Formula	System	Functional	Remark	Maxwellian-averaged ionization rate coefficient at an electron temperature of 2 eV [m³/s]	Maxwellian-averaged ionization rate coefficient at an electron temperature of 3 eV [m³/s]	Maxwellian-averaged ionization rate coefficient at an electron temperature of 5 eV [m³/s]	Maxwellian-averaged ionization rate coefficient at an electron temperature of 10 eV [m³/s]
gaseous Nb(NMe2)5	name: pentakis(dimethylamido)niobium	binary-encounter-Bethe (BEB) theory on Hartree-Fock orbitals with an ωB97M-V threshold	not checked against measurements; Hartree-Fock's electronic state may differ from DFT's	2.1e-15	1.2e-14	6.3e-14	3.1e-13
gaseous TaF4(NHtBu)	name: (tert-butylamido)tetrafluorotantalum	binary-encounter-Bethe (BEB) theory on Hartree-Fock orbitals with an ωB97M-V threshold	not checked against measurements; Hartree-Fock's electronic state may differ from DFT's	1.5e-16	1.6e-15	1.4e-14	9.2e-14